* Ga<sub>5</sub>AlN<sub>6</sub> (P31m), carbon on the nitrogen site (site 3 of 3), 5.56% C doping: PBEsol+D3 (remark: doubtful: the moment doesn't fit the electron count, so bands are partly filled on this k-mesh) net spin moment of the cell 0.783 μB, largest spin moment on one atom 0.229 μB